Computed values

Crystal	Space group	Case	Theory	Result
MgMo₃Co₄Ge₄(103)	#121	spin-restricted	r²SCAN+rVV10	surface energy per unit area 2.76 J/m²
MgCuAs(210)	#62	-	DFT-r2SCAN	ionisation energy 4.42 eV